| crystal | space group | theory | result |
|---|---|---|---|
| VRhMnSe₄ | P1 | DFT (r2SCAN) | mean Bader basin volume (Mn) 12.1 Å³; mean Bader basin volume (Rh) 15.5 Å³; mean Bader basin volume (V) 10.5 Å³; mean Bader basin volume (Se) 25.3 Å³ |
| ordered HfI₁.₅Br₁.₅ | P6̄2m | r²SCAN+rVV10 | mean Bader basin volume (Hf) 14.4 Å³; mean Bader basin volume (I) 44.6 Å³; mean Bader basin volume (Br) 38.0 Å³ |
| ordered Cs₀.₆Rb₀.₄Br | C2/m | r²SCAN+rVV10 | mean Bader basin volume (Cs) 40.6 Å³; mean Bader basin volume (Rb) 30.4 Å³; mean Bader basin volume (Br) 48.7 Å³ |
| UK₃O₂F₅ | I4₁/a | DFT (r2SCAN) | mean Bader basin volume (K) 19.5 Å³; mean Bader basin volume (U) 13.9 Å³; mean Bader basin volume (O) 18.5 Å³; mean Bader basin volume (F) 15.8 Å³ |
| BiAc₂LiO₆ | P2₁/c | DFT (r2SCAN) | mean Bader basin volume (Li) 3.2 Å³; mean Bader basin volume (Bi) 11.9 Å³; mean Bader basin volume (Ac) 21.2 Å³; mean Bader basin volume (O) 14.3 Å³ |
| PtZnTeO₆ | P4₂nm | DFT (r2SCAN) | mean Bader basin volume (Zn) 8.1 Å³; mean Bader basin volume (Pt) 12.5 Å³; mean Bader basin volume (Te) 9.0 Å³; mean Bader basin volume (O) 11.5 Å³ |
| SnMnNb₆ | Pm3̄ | DFT (r2SCAN) | mean Bader basin volume (Nb) 17.6 Å³; mean Bader basin volume (Mn) 16.1 Å³; mean Bader basin volume (Sn) 22.2 Å³ |
| Na2PuBr2Cl4 | C2/m | r²SCAN+U | mean Bader basin volume (Na) 10.5 Å³; mean Bader basin volume (Pu) 18.4 Å³; mean Bader basin volume (Br) 43.3 Å³; mean Bader basin volume (Cl) 35.6 Å³ |